First-principles data

c-CCCHCHCHCH/Ru(10-11)
functional: rev-vdW-DF2
remark: this method missed its lab check
formation energy (against CH4(g) and H2(g)): 4.75 eV

gaseous SbF2Br⁺, doublet, cation of: bromodifluoroantimony
functional: ωB97X-D3(BJ)
Sb-F distance (center to ligand): 1.863 Å
Sb-Br distance: 2.769 Å
smallest Br-Sb-F angle: 83 degrees
largest Br-Sb-F angle: 90 degrees
F-Sb-F angle: 95 degrees

isolated Ca⁰–Fe⁰ atom pair, lowest-energy state found, zero impact parameter, as a function of c.m. collision energy
functional: scalar-relativistic CCSD(T)
remark: not checked against measurements
distance of closest approach (at 3000 eV): 0.3331 Å

reaction TiCpN* + H* → TiN* + CpH* on N/Ti-terminated TiN(100)
functional: harmonic transition-state theory on RPBE//rev-vdW-DF2
remark: only an estimate, as no saddle converged
log10 of the forward rate constant in s⁻¹ (200 °C, per site at unit coverages): -9.4
log10 of the forward rate constant in s⁻¹ (300 °C, per site at unit coverages): -5.5
log10 of the forward rate constant in s⁻¹ (400 °C, per site at unit coverages): -2.7
log10 of the backward rate constant in s⁻¹ (300 °C, per site at unit coverages): 12.1

subsurface interstitial F under the Si-terminated tetragonal MoSi2(112) surface, the most weakly bound atom of an adsorbed layer of 4.8 F atoms/nm² (4 per cell), with the others left on the surface, most stable site 2.15 to 4.3 Å deep
functional: rev-vdW-DF2
remark: metastable, as a structure with a displaced host atom lies lower
largest displacement of a host atom (in the cell, from all its F atoms together): 0.98 Å
strain energy of the host lattice (in the cell, from all its F atoms together): 2.42 eV

the gas-phase silylation WF6 + Si2H6 → W(SiH3)F5 + SiH3F
functional: ωB97M-V//ωB97X-D3(BJ)
Eckart tunneling factor at the highest transition state (100 °C): 1
Eckart tunneling factor at the highest transition state (200 °C): 1
Eckart tunneling factor at the highest transition state (300 °C): 1
Eckart tunneling factor at the highest transition state (400 °C): 1

amorphous InGaZnO4, O atom (bonded to 2 In, 1 Ga and 1 Zn; 2.67 Å from the defect) at interstitial H (charge -1; as H on metal; nearest metals Zn at 1.6 Å, In at 1.9 Å, Zn at 2.6 Å, Ga at 3.0 Å and In at 3.3 Å)
functional: LAK on r²SCAN geometries
remark: such values missed their lab check; a learned potential made the glass; usually not the lowest form at this charge
quadrupole coupling C_Q of ¹⁷O: -2.36 MHz

a-HfO2-coated a-InGaZnO4, In atom (bonded to 5 O at 2.06 to 2.24 Å; 2.6 Å from the defect's centre; 4.1 Å into the amorphous InGaZnO4 from the interface) at an O vacancy (charge +2; 6.5 Å into the amorphous InGaZnO4 from the interface) in a stack
functional: PBEsol ΔSCF on HSE06 geometries
remark: atoms' shifts narrowly missed their lab check; one small model of the interface
core-level In 3d binding-energy shift (relative to the same atom without the defect): 0.66 eV
initial-state part of the In 3d shift (relative to the same atom without the defect): 0.72 eV
final-state (screening) part of the In 3d shift (relative to the same atom without the defect): -0.06 eV

gas-phase ion-pair formation e⁻ + Rh(Me-amd)(CO) → Rh(CO)⁺ + Me-amd⁻ + e⁻, Me-amd: N,N'-dimethylacetamidinato
functional: r²SCAN-D4//ωB97X-D3(BJ)
remark: not checked against measurements
thermochemical threshold energy at 0 K: 9.63 eV

ordered Hf0.5Zr0.5O2 (space group Pc), interstitial oxygen complexed with interstitial oxygen, ordered alloy, ground-state structure in each charge state
functional: DFT-r2SCAN
remark: not checked against measurements
relaxation volume (charge 0): 12.3 Å³
slope of the formation energy with tensile biaxial strain in the (001) plane (charge 0): -103 meV/%
slope of the formation energy with tensile strain under uniaxial stress along [100] (charge 0): -59 meV/%

the reaction cod* → cyclo[CH2CH2CHCHCH2CHCHCH]* + H* on Rh(111), cod: 1,5-cyclooctadiene
functional: harmonic transition-state theory on optB88-vdW//rev-vdW-DF2
remark: the same calculation in rev-vdW-DF2 missed its lab check on barriers
log10 of the forward rate constant in s⁻¹ (200 °C): 10.6
log10 of the forward rate constant in s⁻¹ (300 °C): 11.0
log10 of the forward rate constant in s⁻¹ (400 °C): 11.3
log10 of the backward rate constant in s⁻¹ (300 °C, per site at unit coverages): 5.3
log10 of the reaction probability per collision from the gas (300 °C): 0.0

a-Al2O3-coated a-InGaZn4O7, model's 6 In atoms bonded to six O in the amorphous InGaZn4O7 in a stack
functional: PBEsol on HSE06 geometries
remark: atoms' shifts narrowly missed their lab check; one small model of the interface
mean initial-state In 3d binding-energy shift (relative to the mean line inside the amorphous InGaZn4O7): -0.16 eV
lowest initial-state In 3d binding-energy shift (relative to the mean line inside the amorphous InGaZn4O7): -0.71 eV
highest initial-state In 3d binding-energy shift (relative to the mean line inside the amorphous InGaZn4O7): 0.27 eV

Nb2N (space group P-31m), copper incorporated on the niobium sublattice, chemical-potential range limited by precipitation of the pure elements or by vacancies forming spontaneously, without other compounds as competing phases
functional: RPBE on r²SCAN geometries
remark: not checked against measurements
solution energy (Nb-rich, Cu from bulk Cu): 2.45 eV
solution energy (N-rich, Cu from bulk Cu): 1.23 eV

isolated Ti⁰–Kr⁰ atom pair, lowest state identified, spin-unrestricted SCF
functional: scalar-relativistic ωB97M-V
remark: unlike r2SCAN's
net number of unpaired spins (2.2 Å apart): 2
net number of unpaired spins (2.4 Å apart): 2
net number of unpaired spins (2.6 Å apart): 2
net number of unpaired spins (2.8 Å apart): 2
net number of unpaired spins (3 Å apart): 2

the aqueous cleavage of the Si-Si bond of Si(SiH3)(OH)2-SiH3 (a cluster model of silicon) by F⁻, 3 further explicit waters, etchant at 1 mol/L, associative path
functional: r²SCAN-D4/SMD//B3LYP-D4
remark: this method missed its lab check
Gibbs energy of the product complex relative to the separated reactants (25 °C): -88.6 kJ/mol

Si(111) surface with each outermost Si atom capped by one H atom, F atom (in ClF, which has no bond to the surface; bonded to Cl) of reacted ClF3 (split into ClF (with no bond to the surface) and 2 × F (on Si)), adsorbed at an areal density of 0.87/nm²
functional: PBEsol ΔSCF on r²SCAN+rVV10 geometries
remark: not checked against measurements; other products may be lower; less sure, as electrons probably drifted into a level that the hole pulls down; a charge-transfer final state, so the main line may lie higher
core-level F 1s binding-energy shift (relative to F bonded to Cl in gaseous ClF3, the mean over its unlike such atoms): -3.66 eV

H adatom on free-standing monolayer GaTe
functional: r²SCAN+rVV10
remark: the same atoms are lower as another defect; not checked against measurements
formation energy when neutral (from H2 gas): 1.78 eV

amorphous Ga2O3, Ga atom (bonded to 4 O and 1 H; to 5 O without the defect; 1.86 Å from the defect) at an O vacancy holding one H (charge -1; as H on metal; the missing O was bonded to 4 Ga; nearest metals Ga at 1.9 Å, Ga at 2.1 Å, Ga at 2.2 Å, Ga at 2.3 Å and Ga at 3.2 Å)
functional: DFT-r2SCAN
remark: such values missed their lab check; a learned potential made the glass; metals trap two of the electrons, and in HSE06 such forms are almost never as stable as charge +1; the sign means little, as η is near 1
quadrupole coupling C_Q of ⁷¹Ga: 7.8 MHz
field-gradient asymmetry η: 0.95

iPr-dad adsorbed on Co/Si-terminated CoSi2(110), iPr-dad: 1,4-diisopropyl-1,4-diazabutadiene
functional: optB88-vdW//rev-vdW-DF2
remark: the same calculation in rev-vdW-DF2 missed its lab check
adsorption energy (negative if bound): -2.74 eV
formation energy (against CH4(g), NH3(g) and H2(g)): 5.44 eV

a free-standing (001) film of 6 cation layers cut from tetragonal (P42/nmc) HfO2, indexed on a 3.6 × 3.6 × 5.2 Å cell, with 2 HF taken up on each face per 25 Å² cell
functional: one-shot HSE06 on r²SCAN+rVV10 orbitals and geometries
remark: not checked against measurements; it may have no barrier to the lower form; only metastable
surface energy (mean of both faces, relative to the crystal and free HF at 0 K): -0.45 J/m2
energy relative to the bulk monoclinic (P21/c) phase and free HF at 0 K: 36.6 meV per cation
energy change from the bare film (per HF taken up, negative if favorable): -1.414 eV

α-cristobalite SiO2(101) surface with 4.9 single silanol groups per nm², band of the Si-O stretch of OH bonded to Si (mixed with the bend of OH bonded to Si; motion of the slab's own bonds; 3 modes per cell) at the reacting site before the step O-H* + Mo(NtBu)2(NMe2)2 → O-Mo(NtBu)2(NMe2)* + HNMe2, cell area 1.6 nm²
functional: rev-vdW-DF2
remark: such values missed their lab check in r2SCAN+rVV10
harmonic wavenumber (intensity-weighted mean): 882 cm-1

gaseous Mo(CO)(PH3), name: carbonyl(phosphine)molybdenum
functional: PBE0-D3(BJ)//ωB97X-D3(BJ)
remark: not checked against measurements; a ground state's spin is unsure; the neutral has a lower form
vertical ionization energy: 6.54 eV
adiabatic ionization energy: 5.89 eV
vertical electron affinity: 0.71 eV
adiabatic electron affinity (the anion is rearranged): 2.15 eV

the reaction SiHF3* → SiF3* + H* on Si-terminated Mo5Si3(110)
functional: rev-vdW-DF2
remark: the saddle is mainly another motion than the bond's breaking
Si-H distance in the transition state (breaking bond): 1.50 Å
magnitude of the transition state's imaginary frequency (rigid slab): 25 cm-1
net Bader charge on the adsorbate in the transition state: -0.07 e
zero-point correction to the forward barrier: -0.02 eV

TiAs2-type HfSb2, DFT-r2SCAN optimised structure, c_0 < a_0 < b_0
functional: LAK
ballistic conductance per area (across the (001) plane): 0.0915 ×10¹⁵ S/m²
ballistic conductance per area (across the (100) plane): 0.0696 ×10¹⁵ S/m²
ballistic conductance per area (across the (010) plane): 0.107 ×10¹⁵ S/m²
ballistic conductance per area (across the (110) plane): 0.0826 ×10¹⁵ S/m²
ballistic conductance per area (across the (101) plane): 0.0903 ×10¹⁵ S/m²
ballistic conductance per area (across the (011) plane): 0.0942 ×10¹⁵ S/m²

the reaction iPr-amd* → CH3CH(CH3)NC(CH3)NC(CH3)CH3* + H* on Al/Ni-terminated NiAl(110), iPr-amd: N,N'-diisopropylacetamidinate
functional: rev-vdW-DF2
C-H distance in the transition state (breaking bond): 1.65 Å
magnitude of the transition state's imaginary frequency (rigid slab): 628 cm-1
net Bader charge on the adsorbate in the transition state: -1.41 e
zero-point correction to the forward barrier: -0.21 eV

reaction PtO2⁺(g) → PtO(g) + O⁺(g)
functional: ωB97M-V//ωB97X-D3(BJ)
remark: not checked against measurements; unsure, as CCSD(T) disagrees; the double hybrid and the other functionals disagree; spin-contaminated
dissociation energy at 0 K: 6.81 eV

gas-phase reaction In(vinyl)Cl2 → InCl2 + vinyl
functional: ωB97M-V//PBE0-D3(BJ)
remark: not checked against measurements
bond dissociation enthalpy at 298 K: 294.1 kJ/mol
Gibbs energy of reaction at 298 K and 1 bar: 243 kJ/mol
Gibbs energy of reaction at 500 K and 1 bar: 207 kJ/mol
Gibbs energy of reaction at 700 K and 1 bar: 172 kJ/mol

the gas-phase dissociation MoS3 → MoS2 + S
functional: ωB97M-V//ωB97X-D3(BJ)
remark: not checked against measurements
bond dissociation energy at 0 K: 4.00 eV

adsorbate-free Ta(110), O atom (in C2H3O; bonded to C, and to 3 Ta of the surface) of reacted acetic acid (split into C2H3O (on Ta) and OH (on Ta)), adsorbed at an areal density of 0.81/nm²
functional: RPBE ΔSCF on r²SCAN+rVV10 geometries
remark: other products may be lower
core-level O 1s binding energy (from the Fermi level, calibrated to one measured line): 532.07 eV

ZrO2:Mg (Pca2₁, 3.12% cation-site substitution, 1.56% of O sites vacant for charge balance), ε_biax = -2%, (001) film, one Zr31MgO63 SQS, monodomain, axes: 1 long, 3 along P (P = 0 in fluorite)
functional: r²SCAN+rVV10
remark: not checked against measurements
elastic constant C11: 424 GPa
elastic constant C22: 382 GPa
elastic constant C33: 405 GPa
elastic constant C23: 147 GPa
elastic constant C13: 134 GPa
elastic constant C12: 193 GPa

gas-phase reaction SiMe3(NEt2) + HF → SiMe3F + HNEt2
functional: PBE0-D3(BJ)
remark: not checked against measurements; the barrier from the reactants' complex may be much higher
activation enthalpy at 298 K (one step, from separated reactants): 13.3 kJ/mol
activation entropy at 298 K and 1 bar (one step, from separated reactants): -157 J/(mol K)

isolated Na⁰–In⁰ atom pair, lowest electronic state found, relative to the separated-atom limit
functional: scalar-relativistic ωB97M-V
remark: not checked against measurements
interaction energy (1.8 Å apart): 4.504 eV
interaction energy (2 Å apart): 2.318 eV
interaction energy (2.2 Å apart): 0.976 eV
interaction energy (2.4 Å apart): 0.223 eV
interaction energy (2.6 Å apart): -0.317 eV